Computed values

[DFT-PBE] O7Sc2SiTi [#8] (remark: doubtful): m_e* = 3.19 m₀
[DFT-PBEsol] As2Cu2Sr [#139], (101) surface plane, film 3.9 angstroms in thickness: DOS within ~0.2 eV of E_F = 0.342 states/eV per atom
[DFT (LDA)] rhombohedral GeTe, (11-20) surface plane, film 8.3 angstroms in thickness: VBM depth below vacuum = 4.72 eV
[PET-OMat-S (machine-learned potential)] IrNiSi2 [Pmc21]: min. optical phonon freq. at Γ (imag. as negative) = 109.2 cm^-1
[DFT (LDA)] IOY [#129], 2D sheet, thickness of 2 layers: cleaving energy = 0.18 J m⁻²
[PBEsol+D3(BJ)] GaInPSb [#25], neutral point defect Li_i, 32-atom simulation cell: calculated gap between the highest occupied and lowest unoccupied levels = 0.000 eV
[HSE06@PBE] BiGeSbTe4 [#11], 2D sheet, thickness of 2 layers: CBM depth below vacuum = 4.00 eV
[hybrid DFT (HSE06)] Al2N3Y [#164], neutral point defect V_Y, 24-atom simulation cell: calculated maximum gap around the Fermi energy = 0.997 eV, calculated gap between the highest occupied and lowest unoccupied levels = 0.000 eV, total magnetic moment per cell = 2.997 μB, largest single-site spin moment (m_max) = 0.290 μB